| Formula | System | Theory | Calculated direct band gap [eV] | measured |
|---|---|---|---|---|
| β-MoZnO₄ | (100) in-plane biaxial strain of -4.5% | TASK | 3.081 | unstrained MoZnO4 (wolframite, P2/c): band gap = 3.22 eV |